Calculations on Bi2O2(SO3) (P1) with r2SCAN meta-GGA yield a bulk modulus B0 of 49 GPa.